the reaction CH2CHCC* → CHCHCC* + H* on Al-terminated Ni2Al3(10-11); harmonic transition-state theory on optB88-vdW//rev-vdW-DF2 (remark: the same calculation in rev-vdW-DF2 missed its lab check on barriers); log10 of the forward rate constant in s⁻¹ (200 °C): 0.7; log10 of the forward rate constant in s⁻¹ (300 °C): 3.0; log10 of the forward rate constant in s⁻¹ (400 °C): 4.5; log10 of the backward rate constant in s⁻¹ (300 °C, per site at unit coverages): 3.3
reaction Ni(iPr-amd)* → Ni* + iPr-amd* on Al-terminated NiAl(100), iPr-amd: N,N'-diisopropylacetamidinate; harmonic transition-state theory on optB88-vdW//rev-vdW-DF2 (remark: the same calculation in rev-vdW-DF2 missed its lab check on barriers; no saddle was found on the path); log10 of the forward rate constant in s⁻¹ (200 °C): 6.1; log10 of the forward rate constant in s⁻¹ (300 °C): 7.5; log10 of the forward rate constant in s⁻¹ (400 °C): 8.5; log10 of the backward rate constant in s⁻¹ (300 °C, per site at unit coverages): 3.7